Calculations on Sr6HoSc(BO3)6 (space group R-3) with HSE06 (remark: without spin-orbit coupling) yield an assured electron density-of-states effective mass (HSE06) of 0.90 m_e and a HSE06 minimum same-k energy spacing from the lowest conduction band to the next near the conduction band minimum (up to 5 eV) of 0.03 eV.

With HSE06, we obtain for vacancy-ordered double perovskite Cs2TeCl6 (space group Fm-3m) an assured electron density-of-states effective mass (HSE06) of 2.00 m_e and a HSE06 minimum same-k energy spacing from the lowest conduction band to the next near the conduction band minimum (up to 5 eV) of 0.64 eV.